[DFT-r2SCAN] CaO₆TeTi(210) surface (Pna2₁, No. 33): surface energy σ = 1.10 J/m2
[r2SCAN+rVV10] Ca₃Cl₂Cu₃LaO₆ (I4mm, No. 107): shear elastic modulus = 50 GPa, Young's modulus = 129 GPa